First-principles data

Calculations on ZnBe3Te4 (P-43m) with r²SCAN+rVV10 yield a BTE-calculated LTC along the a axis at room temperature using r2SCAN of 26.14 W/(m K), a b-axis lattice thermal conductivity at room temperature from the Boltzmann transport equation with r2SCAN of 26.14 W/(m K), a c-axis lattice thermal conductivity at room temperature from the Boltzmann transport equation with r2SCAN of 26.14 W/(m K), a MFP below which phonons contribute 50% of κ_lat at room temperature (r²SCAN, BTE) of 152.3 nm, an average lattice thermal conductivity κ_L at room temperature without isotope scattering (Boltzmann transport equation, r2SCAN) of 29.73 W/(m K) and a four-phonon scattering rate of heat-carrying phonons normalized to their total rate at room temperature (Boltzmann equation, r2SCAN functional) of 8.4 %.
Calculations on defect chalcopyrite zinc aluminum selenide with r²SCAN yield a BTE-calculated LTC along the a axis at room temperature using r2SCAN of 8.73 W/(m K), a b-axis lattice thermal conductivity at room temperature from the Boltzmann transport equation with r2SCAN of 8.73 W/(m K), a c-axis lattice thermal conductivity at room temperature from the Boltzmann transport equation with r2SCAN of 10.68 W/(m K), a MFP below which phonons contribute 50% of κ_lat at room temperature (r²SCAN, BTE) of 123.1 nm, an average lattice thermal conductivity κ_L at room temperature without isotope scattering (Boltzmann transport equation, r2SCAN) of 9.73 W/(m K) and a four-phonon scattering rate of heat-carrying phonons normalized to their total rate at room temperature (Boltzmann equation, r2SCAN functional) of 7.0 %.